First-principles data

According to v2-sregTM, Ti₂Co₂Cu₂InAl (#115) has a density of states within about 0.2 eV of the Fermi level of 0.909 states/eV per atom. According to r²SCAN+rVV10, Ti₂CoPt₂Si₄ (#164) has a density of states within about 0.2 eV of the Fermi level of 0.564 states/eV per atom.